HSE gives the point defect F_Se in BaYAgSe3 (Cmcm, orthorhombic) (site 8f at 0 0.36 0.05) (remark: further charges may be stable) a transition level ε(1-/1+) measured from the VBM of 2.02 eV and a transition level ε(1-/1+) measured down from the CBM of 0.05 eV.
r²SCAN gives the VRhZn(100) surface (P4/nmm, tetragonal) (top layer VRhZn, then VRhZn) a mean tensile surface stress (τ11 + τ22)/2 of 3.7 N/m.
r²SCAN with HSE06 band edges gives the point defect F_O in MgCd3O4 (P-43m, cubic) (in the growth that favours it most) a ΔEf(q = +1) with the Fermi energy at the VBM of -1.85 eV and a ΔEf(q = 0) with the Fermi energy at the VBM of -0.05 eV.
r²SCAN gives the Ba6NiPd(10-11) surface (P-31c, trigonal) (top layer a half layer of Ni, then Ba) a mean tensile surface stress (τ11 + τ22)/2 of 0.2 N/m.
r²SCAN predicts that a substitutionally disordered alloy of Hf0.875Zr0.125SiO4 (I41/amd, tetragonal) has an average Hf–O nearest-neighbor distance of 2.19 Å and an average Zr–O nearest-neighbor distance of 2.20 Å.
r²SCAN with HSE06 band edges predicts that the point defect Al_Si in zircon-type HfSiO4 (remark: further charges may be stable) has a no. of unpaired electrons for defect charge 0 of 1 and a no. of unpaired electrons for defect charge -1 of 0.00.
r²SCAN predicts that the alpha-quartz SiO2(0001) surface (P3221, trigonal) (top layer O, then Si) has a position of filled surface states above the valence band edge of 1.78 eV, an unoccupied surface-state position below the conduction band edge of 0.23 eV and a mean tensile surface stress (τ11 + τ22)/2 of 0.3 N/m.
HSE predicts that the point defect Al_Zn in ZnRh2Se4 (Fd-3m, cubic) has a transition level ε(0/1+) measured from the VBM of 1.23 eV and a transition level ε(0/1+) measured down from the CBM of 0.10 eV.
HSE predicts that the Si_Ga–V_As complex in zinc blende GaAs (remark: Si_Ga–v_As(-1) can rearrange into a lower defect; Si_Ga–v_As can rearrange into a lower defect) has a total magnetisation (charge state -1) of 1 μB.
r²SCAN with HSE06 band edges predicts that the point defect Ti_Li in rhombohedral LiNbO3 (R3c, rhombohedral) (in the growth that favours it most) (remark: further charges may be stable) has a ΔEf(q = +3) with the Fermi energy at the VBM of -11.27 eV and a ΔEf(q = +2) with the Fermi energy at the VBM of -7.36 eV.
DD-RSH-CAM gives the point defect V_Te in Sc2Te3 (Fddd, orthorhombic) (site 32h at 0.12 0.37 0.54) (remark: further charges may be stable) a transition level ε(1+/2+) measured from the VBM of 0.64 eV, a transition level ε(1+/2+) measured down from the CBM of 0.04 eV, a transition level ε(0/1+) measured from the VBM of 0.68 eV and a transition level ε(0/1+) measured down from the CBM of 0.00 eV.
r²SCAN with HSE06 band edges gives Li on Mg's site in Na4MgTeO6 (C2) (remark: further charges may be stable) a zero-phonon line for electron capture in charge state 0 of 2.73 eV, a lattice relaxation energy for electron capture by the 0 charge state of 1.38 eV, an average vibrational quantum for electron capture by a centre of charge 0 of 56 meV, a lower limit on the Huang–Rhys factor for electron capture by a center of charge 0 of 24.5, a classical nonradiative multiphonon (NMP) barrier for electron capture in charge state 0 of 0.33 eV and an Eem (radiative e⁻ capture, initial charge 0) of 1.35 eV.
r²SCAN predicts that the Ru–Sr antisite pair in Sr4RuO6 (R-3c, rhombohedral) (charge: 0) has a site-exchange energy for two neighboring atoms of 3.02 eV.
HSE gives the point defect Ba_Sc in double perovskite Ba2ScTaO6 (Fm-3m, cubic) a transition level ε(1-/1+) measured from the VBM of 1.32 eV and a transition level ε(1-/1+) measured down from the CBM of 3.33 eV.
HSE predicts that the point defect O_i in wolframite-type GaTaO4 has a transition level ε(1+/2+) measured from the VBM of 0.93 eV, a transition level ε(1+/2+) measured down from the CBM of 4.26 eV, a transition level ε(0/1+) measured from the VBM of 1.22 eV, a transition level ε(0/1+) measured down from the CBM of 3.97 eV, a transition level ε(2-/0) measured from the VBM of 3.11 eV and a transition level ε(2-/0) measured down from the CBM of 2.07 eV.
r²SCAN with HSE06 band edges gives Er on Ge's site in GeNb2O6 (Cc) (in the growth that favours it most) (remark: further charges may be stable) a ΔEf(q = +1) with the Fermi energy at the VBM of -0.78 eV.